Computed values

* Pb$_3$Co$_2$Mn [Cmmm, No. 65]: DFT-PBEsol formation enthalpy 0.30 eV per atom
* SnCoSb [F-43m, No. 216]: PET-OMat-S (machine-learned potential) volume per atom 20.3 Å^3/atom
* AgCuBaO$_2$ [C2/c, No. 15]: optB86b-vdW direction-averaged hole mass m$_h$ (harmonic mean) 0.880 m_e
* Sc$_2$AsO$_2$ [I4/mmm, No. 139]: DFT-PBEsol formation enthalpy -2.64 eV per atom